Calculated properties

| Formula | Symmetry | Functional | Volume [Å^3/atom] |
|---|---|---|---|
| orthorhombic Zr3Zn3Ga | #44 | r²SCAN | 18.1 |
| monoclinic CrNbSe4 | #10 | r2SCAN+rVV10 | 22.4 |
| rhombohedral Ti3RuS6 | #148 | r²SCAN | 17.1 |
| cubic Li6CaBr8 | #225 | r²SCAN | 23.1 |
| tetragonal MgFeCrO4 | #91 | r2SCAN+U | 10.6 |
| monoclinic LaMg11Cu | #12 | r²SCAN | 22.8 |
| GdYS2F2 | P4mm | r²SCAN | 16.5 |
| rhombohedral Mg4Ag3 | #148 | r²SCAN | 18.5 |
| Ba2Sr8Ir | C2/m | r²SCAN | 54.8 |
| tetragonal Y4PdAg3 | #123 | r²SCAN | 23.2 |
| triclinic C19H17NS | #2 | r2SCAN+rVV10 | 9.4 |
| orthorhombic ScPtGa | #62 | r²SCAN | 17.3 |
| hexagonal Yb4Mg3H14 | #189 | r²SCAN | 10.3 |
| monoclinic Pu2OCl3 | #12 | r²SCAN | 24.5 |
| tetragonal La2Rh4Ge3Bi | #115 | r²SCAN | 19.8 |
| monoclinic Pb(NH3)2Cl2 | #12 | r2SCAN+rVV10 | 15.2 |